Sr2NCl [R-3m, #166], -4.5% biaxial strain parallel to (0001) by PET-MAD-S 1.6 (machine-learned potential) => lowest optical phonon at the zone centre (negative if imaginary) 113.0 cm⁻¹